With PET-OMat-S (machine-learned potential), we obtain for AlB3P4 (Imm2, No. 44) (remark: doubtful: it includes the strain energy of another functional's geometry) a heat of formation of 0.23 eV/atom.
With PBE, we obtain for a 2D slab of SnHgTeSe an a-axis lattice constant of 5.908 Å, a b-axis length of 5.989 Å, an average nearest-neighbor distance of 2.905 Å, a thickness t measured between outermost atomic centres of 3.723 Å, a smallest first-neighbour distance of selenium of 2.708 Å and a longest Se bond length in the first coordination shell of 3.010 Å.
With LAK, we obtain for cubic perovskite KNbO3 (biaxially strained by +2% in the (001) plane, cell otherwise fixed) a theoretical band gap of 1.87 eV.
Calculations on Co4NiSi10 (C2/m, No. 12) with PET-OMat-S (machine-learned potential) yield a volume of 12.8 Å^3/atom.